Ta3W2Mo2 (Fmmm) / HISS / computed E_g: 0.00 eV
ordered GaTe0.5S0.5, ultrathin sheet / DFT-PBEsol / computed largest spacing between adjacent energy levels near the Fermi level: 0.913 eV / computed E_gap (HOMO-LUMO): 0.913 eV
InGaAl3O8 (Cm) / DFT-PBEsol (remark: doubtful: the cell and its end members may not have kept one structure) / energy of mixing ΔE_mix (reference states: Ga2Al3O8 and In2Al3O8, both in space group C2/m): 45.50 meV/atom
ZrBrCl, neutral Cl monovacancy (VCl) in a sheet, 36-atom cell, from the pure elements / PET-OMat-S+D3(BJ) (machine-learned potential) / ΔE_f: 4.31 eV
In4N3As (Pmm2), substitutional Si on the In site (SiIn) (next to 2 N), 1 in 16 / OFR2 / average DOS within approximately ±0.4 eV of the Fermi level: 0.082 states/eV per atom
Sr5Pt2Sn (Fmmm), substitutional Zn on the Pt site (ZnPt), 1 in 8 / DFT-r2SCAN / lattice constant a: 11.66 angstrom / unit-cell parameter b: 11.77 angstrom / lattice parameter c: 15.45 angstrom / average nearest-neighbor distance at the doped site: 2.532 angstrom / per-atom volume change ΔV/V_0: 1.251 %
La4B2O2N3 (Cm) / TPSS (remark: doubtful: it includes the strain energy of another functional's geometry) / formation energy per atom: -1.81 eV atom⁻¹
Ga5N2P2Sb (R3m), (11-20) surface, 3.6 Å film / DFT-r2SCAN / EA: 3.40 eV